DFT results

HfZrO4 (Pc), La on Zr's site next to Ti on Hf's site, polar orthorhombic phase, Hf and Zr in alternate (001) planes, charge 0, spin 1/2, about C1 symmetry, nucleus: O with 1 Ti at 1.92 Å, 1 O at 2.13 Å, 1 Zr at 2.13 Å and 1 La at 2.39 Å, 2.13 Å from the atom with the most spin by PBEsol on HSE06 geometries (remark: a lower, rearranged state exists) -> ¹⁷O isotropic hyperfine coupling constant -36.6 MHz, A_dip(¹⁷O) (A∥ = A_iso + 2A_dip) -56.6 MHz, ¹⁷O quadrupole coupling constant -5.25 MHz, local spin population from Voronoi analysis 0.361 electrons